triclinic Ba4C2N4Br2ICl (P1) / DFT-r2SCAN / energy of mixing from Ba2CN2BrI and Ba2CN2BrCl in the Cm structure 4.604 meV/atom
TiSiC2 (P3m1), Ga substituting for Si, 1 in 9 / DFT-r2SCAN / lattice constant a 3.251 Å / lattice constant c 5.146 Å / mean distance from the doped site to its 4 nearest neighbours 2.066 Å / change in volume per atom 0.937 %